Computed values

Within DFT (r2SCAN), Ca2CuAl [Amm2, orthorhombic] is found to have a R(450 nm) of 61 %, a R(550 nm) of 60 %, a R(633 nm) of 64 % and a R(650 nm) of 67 %. FeZn3 [Pm-3m, cubic] was studied in DFT (r2SCAN), where its wavelength at the reflectance minimum equals 720 nm and its reflectance at the dip minimum equals 43 %. Na3FeO3 [Cc, monoclinic] was studied in r2SCAN+U, where its stiffness matrix element C46 equals 3.2 GPa. Cu2Cr3NbS8 [Pmna] was studied in hybrid DFT (HSE06), where its calculated VBM–CBM gap equals 0.41 eV. Within DFT (r2SCAN), YCoRh [Imma, orthorhombic] is found to have a nearest-neighbour Co–Co distance of 2.47 angstrom, a first-neighbor distance r(Co–Rh) of 2.61 angstrom and a first-neighbor distance r(Y–Co) of 2.94 angstrom. Within DFT (r2SCAN), Rb3K(SeO3)2 [P-3m1, trigonal] is found to have a principal EFG component Vzz at the K site of -0.54 ×10²¹ V/m², a (Vxx − Vyy)/Vzz at the K site of 0.00, a K quadrupolar coupling constant CQ (absolute value) of 0.783 MHz, a position of the highest-frequency peak in the potassium NQR spectrum of 0.392 MHz, a principal EFG component Vzz at the Se site of -32.4 ×10²¹ V/m² and a (Vxx − Vyy)/Vzz at the Se site of 0.00. HfPd6Au [P4/mmm] was studied in DFT (r2SCAN), where its average Bader charge of Hf equals 1.88 e, its average Bader charge of Pd equals -0.28 e and its average Bader charge of Au equals -0.20 e. Tl4YCl7 [C2/m, monoclinic] was studied in hybrid DFT (HSE06), where its calculated VBM–CBM gap equals 3.90 eV. ScNb6Sn5 [R-3m, rhombohedral] was studied in DFT (r2SCAN), where its principal EFG component Vzz at the Sc site equals -2.04 ×10²¹ V/m², its (Vxx − Vyy)/Vzz at the Sc site equals 0.00, its Sc quadrupolar coupling constant CQ (absolute value) equals 10.8 MHz and its position of the highest-frequency peak in the scandium NQR spectrum equals 2.32 MHz. Within DFT (r2SCAN), Rb2RuO2F4 [C2/m, monoclinic] is found to have a Ru quadrupolar coupling constant CQ (absolute value) of 149 MHz, a position of the highest-frequency peak in the ruthenium NQR spectrum of 44.8 MHz, a principal EFG component Vzz at the O site of -8.07 ×10²¹ V/m², a (Vxx − Vyy)/Vzz at the O site of 0.02, an O quadrupolar coupling constant CQ (absolute value) of 5.00 MHz and a position of the highest-frequency peak in the oxygen NQR spectrum of 1.50 MHz. Within DFT (r2SCAN), Ti2Nb3Ge3 [Cmcm] is found to have a formation enthalpy of -0.61 eV/atom. Na2AgNiBr6 [P1, triclinic] was studied in hybrid DFT (HSE06), where its maximum magnitude of the atomic-sphere moment μ(Ni) equals 1.60 μB and its maximum magnitude of the atomic-sphere moment μ(Ag) equals 0.27 μB. ScAgBi2 [P4/nmm, tetragonal] was studied in r2SCAN+rVV10, where its 3d-projected local density of states at the Fermi level per eV per scandium atom equals 0.39, its 4d-projected local density of states at the Fermi level per eV per silver atom equals 0.040, its 6s-projected local density of states at the Fermi level per eV per bismuth atom equals 0.023 and its 6p-projected local density of states at the Fermi level per eV per bismuth atom equals 0.32. Within DFT (r2SCAN), V3S4 [P63/m, hexagonal] is found to have a volume-normalized absorption cross section of a small nanosphere in water (400–700 nm) of 12 μm²/μm³ and a volume-normalized absorption cross section of a small nanosphere in water (700–1350 nm) of 5.0 μm²/μm³. C14H15FN4O4 [P-1, triclinic] was studied in r2SCAN+rVV10, where its carbon 2p occupation number per atom equals 2.6, its occupied C 2p band center relative to the valence band maximum equals -5.28 eV, its hydrogen 1s occupation number per atom equals 0.7, its occupied H 1s band center relative to the valence band maximum equals -5.85 eV, its oxygen 2p occupation number per atom equals 4.6 and its occupied O 2p band center relative to the valence band maximum equals -3.03 eV. TlSmSe2 [R-3m] was studied in r2SCAN+rVV10, where its modulus of elasticity in shear equals 25.6 GPa, its Young's modulus E equals 64.5 GPa, its ν equals 0.26, its crystal density equals 7.20 g/cm^3, its incompressibility K equals 44.4 GPa and its Ranganathan–Ostoja-Starzewski anisotropy index equals 0.88. As measured, TlSmSe2 (monoclinic) has a density of 6.94 g/cm³ (X-ray). RbAlUS4 [P-1, triclinic] was studied in r2SCAN+rVV10, where its ΔE_hull equals 39 meV per atom, its atomisation energy per atom equals 4.88 eV/atom, its crystal density equals 4.33 g/cm^3 and its heat of formation with spin-orbit effects included equals -1.612 eV/atom. Si2C2H3Cl5 [P-1, triclinic] was studied in r2SCAN+rVV10, where its formation enthalpy equals -0.88 eV/atom. NbV4Mn5 [P4/mmm] was studied in DFT (r2SCAN), where its principal EFG component Vzz at the Nb site equals -3.81 ×10²¹ V/m², its (Vxx − Vyy)/Vzz at the Nb site equals 0.00, its Nb quadrupolar coupling constant CQ (absolute value) equals 29.5 MHz and its position of the highest-frequency peak in the niobium NQR spectrum equals 4.91 MHz. Within r2SCAN+rVV10, RbLa2CuSe4 [Cmcm, orthorhombic] is found to have a first-neighbor distance r(Cu–Se) of 2.46 angstrom, a first-neighbor distance r(La–Se) of 2.92 angstrom and a first-neighbor distance r(Rb–Se) of 3.40 angstrom. Within DFT (r2SCAN), Sr3Zn2Ga9 [Immm, orthorhombic] is found to have an ωp of 4.42 eV, a Fermi velocity vF (rms) of 6.89 ×10⁵ m/s, a ρ0 × λ of 18.6 ×10⁻¹⁶ Ω m², a minimum plasma frequency of 3.88 eV, a max. plasma freq. of 4.73 eV and a ρλ along the most favorable axis of 16.4 ×10⁻¹⁶ Ω m². Within DFT (r2SCAN), ordered Ta0.2Nb0.8C [Immm, orthorhombic] is found to have a principal EFG component Vzz at the Ta site of 2.46 ×10²¹ V/m², a (Vxx − Vyy)/Vzz at the Ta site of 0.05, a Ta quadrupolar coupling constant CQ (absolute value) of 188 MHz and a position of the highest-frequency peak in the tantalum NQR spectrum of 40.4 MHz. Within DFT (r2SCAN), Li5OsO6 [C2/m, monoclinic] is found to have an average spin moment per Os atom including induced moments of 1 μB. Within r2SCAN+rVV10, Rb3Pd2Br7 [I4/mmm, tetragonal] is found to have an electron effective mass mn* (density of states) of 1.7 mₑ, a conduction-band effective DOS at 300 K of 5.7e+19 cm^-3, an energy offset of the next same-spin conduction band of 1.13 eV, a hole eff. mass of 0.22 mₑ, a mdh* of 1.4 mₑ and an effective DOS Nv (T = 300 K) of 4.2e+19 cm^-3. Mg14ZnBi [Amm2, orthorhombic] was studied in DFT (r2SCAN), where its formation enthalpy equals 0.00 eV/atom. NiMnV2O7 [C2, monoclinic] was studied in r2SCAN+U shifted to the HSE06 gap, where its index of refraction at 3° to the a-axis for a wavelength of 589 nm equals 2.36, its index of refraction along b at a wavelength of 589 nm equals 2.56 and its refractive index (589 nm, nearly ⊥ ab plane) equals 2.58. Y2ScCu4Si4 [Immm, orthorhombic] was studied in DFT (r2SCAN), where its principal EFG component Vzz at the Cu site equals -2.44 ×10²¹ V/m², its (Vxx − Vyy)/Vzz at the Cu site equals 0.58, its Cu quadrupolar coupling constant CQ (absolute value) equals 13.0 MHz and its position of the highest-frequency peak in the copper NQR spectrum equals 6.85 MHz. Within hybrid DFT (HSE06), CsAgZrSeS2 [P21/m, monoclinic] is found to have a calculated VBM–CBM gap of 1.13 eV. Within DFT (r2SCAN), Y3PtAu2In3 [P-62m, hexagonal] is found to have a ρλ figure of merit along the worst transport axis of 40.1 ×10⁻¹⁶ Ω m². Within DFT (r2SCAN), Zr4CuSnC2 [P-6m2, hexagonal] is found to have an ωp of 3.38 eV, a Fermi velocity vF (rms) of 2.89 ×10⁵ m/s, a ρ0 × λ of 15.2 ×10⁻¹⁶ Ω m², a minimum plasma frequency of 2.38 eV, a max. plasma freq. of 3.78 eV and a ρλ along the most favorable axis of 12.7 ×10⁻¹⁶ Ω m². Within DFT (r2SCAN), SrRuIrSn2 [P4/nmm] is found to have an ε2 at 3 eV excluding the intraband (Drude) term of 8.1 and an ε2 at 5 eV excluding the intraband (Drude) term of 5.9. Cs2Hg2SnBr4 [I4/mmm, tetragonal] was studied in r2SCAN+rVV10, where its 5d-projected local density of states at the Fermi level per eV per mercury atom equals 0.002, its 5s-projected local density of states at the Fermi level per eV per tin atom equals 0.022, its 5p-projected local density of states at the Fermi level per eV per tin atom equals 0.11 and its 4p-projected local density of states at the Fermi level per eV per bromine atom equals 0.009.